Simulation summary

When the gas-phase dissociative electron attachment e⁻ + CuCp(PH3) → Cu(PH3) + Cp⁻ is calculated with ωB97M-V//ωB97X-D3(BJ) (remark: not checked against measurements), the minimum energy thermochemically required for the reaction at 0 K is 1.83 eV. We ran CCSD(T)//PBE0-D3(BJ) on the gas-phase reaction BF3(C2H4) → BF3 + C2H4 (remark: a ligand is only loosely held) and found that its bond dissociation enthalpy at 298 K is 9.1 kJ/mol. We ran HISS + one-dimensional multiphonon theory with HSE06 coupling on a carbon–silicon divacancy in 4H-SiC (at the h site of C and the k site of Si, spin moment 0 μB in charge state -2 and 1 μB in charge state -3) (remark: such values missed their lab check badly, and real capture can be far faster) and found that its σ_n (direct multiphonon, 300 K, q = -2) is 1.8e-18 cm². When amorphous Ru80P20 (melt-quenched) is calculated with GGA-PBEsol (remark: a learned potential made the glass), the dens. is 10.8 g/cc. When SiH4 adsorbed on Ni-terminated δ-Ni2Si(100) (axes b < a < c) precovered with 1.9 (EtCp) per nm² (slab area 1.57 × 10⁻¹⁴ cm² per cell) is calculated with r2SCAN+rVV10//rev-vdW-DF2 (remark: the same calculation in rev-vdW-DF2 missed its lab check on clean surfaces; it may split as it lands), the E_ad (negative = bound) is -1.51 eV. We ran PW6B95-D3(BJ)//ωB97X-D3(BJ) on the gas-phase reaction CoCp(CO) + cyclo[NHSiH2NHSiH2] → CoH(cyclo[NSiH2NHSiH2])Cp(CO) (second reactant: a molecular model of a silazane ring of two Si; surface modeled: silicon nitride) (remark: not checked against measurements; a structure keeps a stray imaginary mode) and found that its enthalpy change from reactants to products at 298 K is 52.1 kJ/mol. We ran HSE on a Si dangling bond (backed by three O) near the interface of SiO2 on Si(001) under 1.5% biaxial tension (3.6 Å into the amorphous SiO2 from interface 2) (remark: one site in one model) and found that its net spin polarization N↑ − N↓ in charge state -1 is 0.00 Bohr magnetons, its d(Si–O), shortest bond of the Si atom, q = -1 is 1.733 Å and its IAO charge of the Si atom, charge state -1 is 0.84 e. When V_O defect in amorphous In-Ga-Zn oxide, In/Ga/Zn = 3/1/2 is calculated with HISS (remark: a learned potential made the glass; not checked against measurements; leaves out sites that trap nothing; some of its traps are shallow in r2SCAN, and may ionise in a larger cell), the standard deviation of the (+2/0) charge transition level over sites is 0.33 eV, the σ of ε(+2/0) over sites, after any downhill hop at each charge is 0.38 eV and the site-to-site spread (SD) of the +2/0 CTL, both charge states held at one site is 0.38 eV. We ran r2SCAN+rVV10 on t-Hf0.5Zr0.5O2:Ga (P42/nmc) with 6.25% Ga on the cation sublattice and 1.56% charge-compensating V_O on the O sublattice (on a (001) polar-phase template at -2% epitaxial strain, in its own energetically favored orientation, one Hf15Zr15Ga2O63 quasirandom configuration) (remark: the tetragonal cell is distorted, and is tetragonal only on average) and found that its effective CN of O is 3.2 and its average first-shell bond length of O is 2.108 Å. When a Hf atom (bonded to 6 O at 2.01 to 2.40 Å; 2.3 Å from the defect's centre; 4.8 Å into the amorphous HfO2 from the interface) at an O vacancy (charge +2; 3.1 Å into the amorphous HfO2 from the interface) in a stack of a-HfO2/a-Al2O3 stack is calculated with r2SCAN ΔSCF on HSE06 geometries (remark: atoms' shifts narrowly missed their lab check; one small model of the interface; the frozen core made Hf's shifts 21% too large in test molecules), the Hf 4f BE shift vs. the same atom without the defect is 0.62 eV. We ran r²SCAN on wurtzite AlN with In on 8.33% of the cation sites ((0001) film at -1% biaxial strain, one quasi-random Al44In4N48 cell) (remark: the same calculation in r2SCAN+rVV10 missed its lab check) and found that its electromechanical coupling coefficient k_t² is 4.4 %. When gaseous TaHCl2⁻ (quartet, anion of: dichlorohydridotantalum) is calculated with B2GP-PLYP-D3(BJ)//ωB97X-D3(BJ) (remark: a ground state's spin is unsure), the relative electronic energy of the doublet state (quartet = 0) is 0.05 eV. We ran transition-state theory on ωB97M-V//r2SCAN+rVV10 on the reaction O-H* + Hf(NMe2)4 → O-Hf(NMe2)3* + HNMe2 (Hf(NMe2)4 = tetrakis(dimethylamido)hafnium) at a full inhibitor layer of tris(dimethylamino)(methyl)silane (bound by SiMe(NMe2)3 + H* → SiC5H15N2* + C2H7N; 1.4 per nm²), less one molecule per cell, on a-SiO2 (4.1 OH/nm²) (1.45 nm² surface unit cell, gas-phase pressure of 10 Pa) (remark: not checked against measurements; an upper limit; one patch of a glass that a learned potential made; the slab has a lower form; with estimated vibrations) and found that its log10 of the reaction probability at 250 °C is 0.0. When an O atom (bonded to 4 Zn; 3.06 Å from the defect) at an O vacancy holding one H (charge +1; as H on metal; the missing O was bonded to 4 Zn; nearest metals Zn at 1.9 Å, Zn at 2.1 Å, Zn at 2.4 Å, Zn at 2.8 Å and Zn at 2.9 Å) in amorphous In-Ga-Zn-O (In:Ga:Zn = 1:1:4) is calculated with r²SCAN (remark: such values missed their lab check; a learned potential made the glass), the oxygen-17 quadrupolar coupling C_Q is -1.13 MHz and the EFG tensor asymmetry is 0.47. We ran PBEsol ΔSCF on r2SCAN+rVV10 geometries on a C atom (in C2H6N; bonded to 3 H and N; one of 2 alike) of the adsorbed product of the step Ta(NMe2)5 → Ta(NMe2)4* + NMe2* on adsorbate-free Mo(110) (surface coverage 0.89 nm⁻²) (remark: its lab check passed, but had no case like this; the product may have lower forms) and found that its C 1s XPS peak position on a Fermi-referenced binding-energy scale calibrated with one measured line is 285.55 eV. When hydrogen in an interstitial position in TiAl3 in I4/mmm (a further low-energy site, H surrounded by 3 Al and 2 Ti, offset 1.72 Å from the closest undisplaced Al position) is calculated with RPBE on rescaled r2SCAN geometries (remark: not checked against measurements), the ΔE without ZPE vs. the lowest-energy r2SCAN site (H next to 1 Ti and 4 Al) is 0.20 eV. When gadolinium and cerium co-doped monoclinic Hf0.5Zr0.5O2 (P21/c) on 6.25% and 3.12% of cation sites respectively, with 1.56% of O sites vacant for charge compensation (0 GPa, Zr15Hf14Gd2CeO63 quasirandom supercell, single configuration) is calculated with DFT-LDA (remark: not checked against measurements), the energy relative to the polar o-phase (Pca2_1) is -19.9 meV per formula unit. When adsorbed RhO(acac) on the rhodium (211) surface (acac: acetylacetonate) is calculated with rev-vdW-DF2 (remark: this method missed its lab check), the formation energy (reference phases: Rh(s), CH4(g), H2O(g), H2(g)) is 4.11 eV. We ran ωB97M-V/SMD//B3LYP-D4 with no outer waters on the aqueous conversion of [InCl5(H2O)]²⁻ (octahedral, singlet) to [InCl5]²⁻ (trigonal bipyramidal, singlet) (balanced by liquid water) (remark: not checked against measurements) and found that its ΔG°(25 °C) is -6.1 kJ/mol. When cyclo[CH(SiCl3)CHCHCHCH] adsorbed on Ni/Si-terminated NiSi(111) is calculated with r2SCAN+rVV10//rev-vdW-DF2 (remark: the same calculation in rev-vdW-DF2 missed its lab check), the E_ad (negative = bound) is -2.27 eV and the E_form using HCl, SiH4, CH4 and H2 gases as references is 1.81 eV. When an O atom (bonded to C, and to Mg of the surface; accepting an H bond from O) of intact adsorbed acetylacetone (enol) on bare MgO(100) (coverage 0.71 per nm²) is calculated with r2SCAN+rVV10 (remark: at best metastable, as a reacted form is lower), the O–C bond length is 1.26 Å, the d(O–Mg_surf) is 2.24 Å, the accepted H-bond length (H···acceptor, O donor) is 1.51 Å and the height above the topmost non-hydrogen atom of the adsorbate-free surface is 2.3 Å. When a Ga atom (bonded to 4 O; 3.63 Å from the defect) at interstitial H (charge +1; as a hydroxyl; nearest metals Ga at 2.5 Å, Zn at 2.6 Å, Ga at 2.8 Å, Ga at 3.4 Å and Zn at 3.5 Å) in amorphous Ga-Zn oxide (Ga:Zn = 5:1) is calculated with r²SCAN (remark: not checked against measurements; a learned potential made the glass; includes a lasting rearrangement of the glass; without the cell's charged background, about 0.2 eV higher per unit of positive charge; with the core hole its sign may differ), the initial-state contribution to the Ga 1s binding energy shift from the average over Ga atoms in the defect-free film is -0.09 eV and the ΔE_B(Ga 1s, initial state) with respect to the same site in the defect-free cell is -0.01 eV. We ran GGA-PBEsol on HfMo2 in Fd-3m (r2SCAN-relaxed structure) and found that its v_F (Fermi-surface average) is 6.17 ×10⁵ m/s. When nitrogen substituting for oxygen complexed with nitrogen substituting for oxygen in α-Al2O3 (charge -1, spin 1/2, about C1 symmetry, nucleus: N with 4 Al at 1.84 to 1.99 Å, part of the defect, 2.61 Å from the atom with the most spin) is calculated with HSE, the smallest-magnitude principal value of the ¹⁴N hyperfine tensor is 5.34 MHz, the ¹⁴N principal hyperfine coupling constant (middle by magnitude) is 5.46 MHz, the principal ¹⁴N hyperfine coupling constant of largest magnitude is 45.0 MHz and the core polarisation term of the ¹⁴N isotropic HFCC is -12.9 MHz.